| compound | system | method | remark | distance from the attacked S to the leaving S [Å] | distance from the attacked S to the molecule's N [Å] | distance from the molecule's N to the transferred H [Å] | distance from the leaving S to the transferred H [Å] |
|---|---|---|---|---|---|---|---|
| amorphous GeS2 | reaction S-S + NH3 → S-NH2 + H-S of one molecule with one S-S bond, at one 2.06 Å bond picked as typical, with the attacked S bonded to 1 S and 1 Ge, and the leaving S to 1 S and 1 Ge at an angle of 94° to the bond, with the molecule beside it, before it reacts | r2SCAN+rVV10 | a learned potential made the glass; other bonds change too | 2.05 | 3.06 | 1.02 | 2.54 |